Simulation summary

With LAK on r2SCAN geometries, we obtain for an O atom (bonded to 3 In; 4.00 Å from the defect) at an O vacancy holding two H (charge +2; as one H on metal and a hydroxyl; the missing O was bonded to 3 In; nearest metals In at 2.0 Å, In at 2.3 Å, In at 2.7 Å, Zn at 2.8 Å and In at 3.5 Å) in amorphous In-Zn mixed oxide with a molar In-to-Zn ratio of 5:1 (remark: such values missed their lab check; a learned potential made the glass) a NQCC C_Q for ¹⁷O of 4.89 MHz.
With r²SCAN, we obtain for an O atom (bonded to 2 In and 1 Ga; to 2 In and 2 Ga without the defect; 3.24 Å from the defect) at an O vacancy (charge 0; the missing O was bonded to 1 In and 2 Ga; nearest metals In at 1.8 Å, Ga at 1.8 Å, Ga at 2.7 Å, Ga at 3.0 Å and In at 3.6 Å) in amorphous In-Ga oxide (In:Ga = 2:1) (remark: such values missed their lab check; a learned potential made the glass; the structure isn't a minimum in HSE06; it may ionize in a larger cell) a NQCC C_Q for ¹⁷O of 3.85 MHz and a ηQ of 0.76.